Simulation summary

* rhombohedral ordered Mg0.5Zn0.5Se [R3m, #160], at 6 GPa: HSE06 theoretical band gap 3.1 eV
* PdZn2 [Fm-3m], on the lattice of PdAl2: r²SCAN theoretical band gap 0.0 eV